r²SCAN predicts that RhCoTiMg in F-43m has an elastic constant C11 of 220 GPa, an elastic constant C12 of 101 GPa and an elastic constant C44 of 77.9 GPa.

r2SCAN+U gives V4Fe2O13 in P2_1/c a CBM effective mass of 9.20 m0.

r2SCAN+rVV10 gives MgPb3Br8 in R-3m a formation energy from the elements of -1.17 eV/atom.

r2SCAN+rVV10 predicts that ThIn2Cl6 in P2_1/c has an effective mass of holes in a direction inclined at 21° to [101] of 1.6 m0, a hole eff. mass (b direction) of 3.5 m0 and an effective mass of holes in a direction inclined at 12° to [10−1] of 4.4 m0.

r2SCAN+rVV10 gives C9H16BNS in Cc a conduction-band effective mass at 3° from the normal to the (001) plane of 2.3 m0 and an electron effective mass along a direction 3° from [100] of 8.7 m0.

r²SCAN predicts that La2Ga3Ge in Pmm2 has an absorptive part of the interband relative permittivity at 0.5 eV of 8.3, an absorptive part of the interband relative permittivity at 0.75 eV of 5.5, an absorptive part of the interband relative permittivity at 1 eV of 14, an absorptive part of the interband relative permittivity at 1.25 eV of 30, an absorptive part of the interband relative permittivity at 1.5 eV of 33 and an absorptive part of the interband relative permittivity at 2 eV of 15.

r²SCAN predicts that SrZn4Ga2 in Cmmm has a mean atomic volume of 18.4 Å^3/atom.

r²SCAN predicts that Ta9Co2S6 in P-62m has a V_zz(Co) of 2.54 ×10²¹ V/m², a η of the EFG at Co of 0.27, an absolute value of the nuclear quadrupole coupling constant of cobalt of 25.8 MHz and a maximum cobalt nuclear quadrupole resonance (NQR) frequency of 5.49 MHz.